{"formula": "cubic Y2O3", "sg": "Ia-3", "case": "F on O's site next to interstitial H, charge -1, spin 1/2, about C1 symmetry, nucleus: Y with 6 O at 2.24 to 2.38 Å, 3.66 Å from the atom with the most spin", "xc": "r²SCAN on HSE06 geometries", "remark": "hardly checked against measurements for such a metal; the orbital term is left out, and may be large; the isotropic part lacks core polarization", "isotropic ⁸⁹Y hyperfine coupling a [MHz]": -20.7, "axial ⁸⁹Y hyperfine coupling b (A∥ = a + 2b) [MHz]": -3.26}